Q: What does BLYP give for a (0001)-oriented film of ruthenium (Ru) (~11 Å thick, outermost Ru replaced by Ir)?
A: The E_vac − E_F is 5.12 eV.